First-principles data

Task: estimate the ωB97M-V//r2SCAN+rVV10 result for CH4 on 4H-SiC(000-1) terminated by one H atom per surface C atom (non-dissociative adsorption, θ = 1.02 nm⁻²) (remark: not checked against measurements).
Answer: adsorption energy (negative if bound) -0.13 eV

Task: estimate the r2SCAN result for Sb dissolved in cubic Mo3Si (trimolybdenum silicide) (space group Pm-3n) (rich limits from the elemental reference phases or the onset of spontaneous vacancy formation, neglecting secondary compound phases) (remark: this method missed its lab check; this route is in doubt).
Answer: equilibrium activation energy of diffusion by Mo vacancies, from its most stable site (Mo-rich) 6.65 eV and equilibrium activation energy of diffusion by Mo vacancies, from its most stable site (Si-rich) 4.45 eV

Task: estimate the DD-PBE0 on HSE06 geometries result for the complex formed by a F-on-O substitution and a La-on-Hf substitution (F_O–La_Hf) in ferroelectric orthorhombic hafnium oxide (charge -1, spin 1/2, on the O site with 3 Hf at a mean 2.10 Å, about C1 symmetry, nucleus: La with 7 O at 2.20 to 2.77 Å and 1 F at 2.47 Å, part of the defect, 3.82 Å from the atom with the most spin) (remark: this charge is never the stable one; the electron may be partly the host's own).
Answer: net spin on the atom (in its Voronoi cell) 0.004 electrons

Task: estimate the RPBE ΔSCF on r2SCAN+rVV10 geometries result for an I atom (bonded to Hf, and to Ni and Si of the surface) of intact adsorbed HfI4 on clean (010)-oriented NiSi surface (Pnma convention, b shorter than a and c) (adsorbed at a surface density of 0.89 × 10¹⁴ per cm²) (remark: its lab check passed, but had no case like this; the thin slab distorts; the surface is metastable, as it has a lower form; partly dissociated, with a bond stretched by over 18%; at best metastable, as a reacted form is lower).
Answer: core-level I 3d5/2 binding energy (from the Fermi level, calibrated to one measured line) 619.34 eV